Computed values

Crystal & Space group & Theory & Result \\
\hline
tetragonal ordered Zr$_{0.6}$Ti$_{0.4}$N & No. 139 & GGA-PBEsol & D(E) averaged from about 0.2 eV below to about 0.2 eV above E$_{F}$ 0.392 states/eV per atom \\
hexagonal AlB$_{2}$As$_{3}$ & No. 187 & DFT-LDA & V/N 17.2 Å3/atom \\